[r2SCAN+rVV10] C₆H₁₅BrN₃NaO₃ (P31c, #159): mean Na on-site force constant = 54 N/m, mean C on-site force constant = 788 N/m, mean O on-site force constant = 490 N/m, mean N on-site force constant = 735 N/m, mean H on-site force constant = 252 N/m, mean Br on-site force constant = 41 N/m
[r²SCAN] ZnPdGaO₄ (C2/m, #12): mean Zn on-site force constant = 145 N/m, mean Pd on-site force constant = 450 N/m, mean Ga on-site force constant = 246 N/m, mean O on-site force constant = 201 N/m